We ran WC on Au₂RbKCs₂P₂ [Pm, No. 6] and found that its formation energy referenced to the Pm phases of Cs₃RbAu₂P₂ and K₃RbAu₂P₂ is 8.686 meV/atom.